compound  symmetry  case  method  remark  result
monoclinic hafnium dioxide  -  C at an interstitial site (C_i), defect charge of +4  r²SCAN  such values missed their lab check  initial-state O 1s binding-energy shift from the perfect crystal (one atom 4.2 Å from the defect's centre) 1.08 eV
alpha-quartz silicon(IV) oxide  -  C–Ge defect pair (CO–GeSi), defect charge of -2  r²SCAN  such values missed their lab check  initial-state O 1s binding-energy shift from the perfect crystal (one atom 3.8 Å from the defect's centre, the lower in value of 2 sorts there) -5.06 eV; initial-state O 1s binding-energy shift from the perfect crystal (mean over 2 atoms 3.8 Å from the defect's centre, the higher in value of 2 sorts there) -1.67 eV; initial-state O 1s binding-energy shift from the perfect crystal (one atom 3.9 Å from the defect's centre) -1.56 eV; initial-state O 1s binding-energy shift from the perfect crystal (one atom 5.3 Å from the defect's centre) -1.93 eV
InGaZnO4  P2/m  Sn on Ga's site, Ga and Zn ordered in rows, charge +1  r²SCAN  such values missed their lab check  initial-state O 1s binding-energy shift from the perfect crystal (mean over 2 atoms 2.0 Å from the defect's centre, the lower in value of 2 sorts there) 0.76 eV; initial-state O 1s binding-energy shift from the perfect crystal (mean over 2 atoms 2.0 Å from the defect's centre, the higher in value of 2 sorts there) 0.80 eV; initial-state O 1s binding-energy shift from the perfect crystal (one atom 2.1 Å from the defect's centre) 1.01 eV
ordered Hf0.5Zr0.5O2  Pc, #7  Mg–H defect pair (Mg_Hf–H_i), ferroelectric orthorhombic phase with alternating (001) planes of Hf and Zr, q = -1  r²SCAN  such values missed their lab check  initial-state O 1s binding-energy shift from the perfect crystal (one atom 1.2 Å from the defect's centre) 0.96 eV; initial-state O 1s binding-energy shift from the perfect crystal (one atom 1.8 Å from the defect's centre) -0.45 eV; initial-state O 1s binding-energy shift from the perfect crystal (one atom 2.0 Å from the defect's centre) -0.52 eV; initial-state O 1s binding-energy shift from the perfect crystal (one atom 2.8 Å from the defect's centre) -0.57 eV; initial-state O 1s binding-energy shift from the perfect crystal (one atom 2.9 Å from the defect's centre, the lower in value of 2 sorts there) -0.62 eV; initial-state O 1s binding-energy shift from the perfect crystal (one atom 2.9 Å from the defect's centre, the higher in value of 2 sorts there) -0.51 eV
monoclinic zirconium oxide  -  F–H defect pair (F_i–H_i), defect charge of 0  r²SCAN  such values missed their lab check  initial-state O 1s binding-energy shift from the perfect crystal (one atom 0.7 Å from the defect's centre) 1.17 eV; initial-state O 1s binding-energy shift from the perfect crystal (one atom 2.3 Å from the defect's centre) -0.09 eV; initial-state O 1s binding-energy shift from the perfect crystal (one atom 2.9 Å from the defect's centre) -0.05 eV; initial-state O 1s binding-energy shift from the perfect crystal (one atom 3.0 Å from the defect's centre) 0.00 eV; initial-state O 1s binding-energy shift from the perfect crystal (one atom 3.1 Å from the defect's centre, the lower in value of 2 sorts there) -0.25 eV; initial-state O 1s binding-energy shift from the perfect crystal (one atom 3.1 Å from the defect's centre, the higher in value of 2 sorts there) 0.02 eV
bixbyite indium sesquioxide  -  C–F defect pair (CO–FO), defect charge of -1  r²SCAN  such values missed their lab check  initial-state O 1s binding-energy shift from the perfect crystal (one atom 4.0 Å from the defect's centre) -0.09 eV; initial-state O 1s binding-energy shift from the perfect crystal (one atom 4.2 Å from the defect's centre) -0.11 eV; initial-state O 1s binding-energy shift from the perfect crystal (one atom 4.4 Å from the defect's centre) -0.55 eV; initial-state O 1s binding-energy shift from the perfect crystal (one atom 4.5 Å from the defect's centre) -0.52 eV
sapphire (aluminium oxide)  -  C replacing O (CO), defect charge of +2  r²SCAN  such values missed their lab check  initial-state O 1s binding-energy shift from the perfect crystal (one atom 2.8 Å from the defect's centre, the highest in value of 3 sorts there) 1.12 eV; initial-state O 1s binding-energy shift from the perfect crystal (one atom 2.9 Å from the defect's centre, the lower in value of 2 sorts there) 0.69 eV; initial-state O 1s binding-energy shift from the perfect crystal (one atom 2.9 Å from the defect's centre, the higher in value of 2 sorts there) 0.80 eV; initial-state O 1s binding-energy shift from the perfect crystal (one atom 3.2 Å from the defect's centre) 0.84 eV; initial-state O 1s binding-energy shift from the perfect crystal (one atom 3.7 Å from the defect's centre) 1.01 eV; initial-state O 1s binding-energy shift from the perfect crystal (one atom 4.3 Å from the defect's centre) 0.99 eV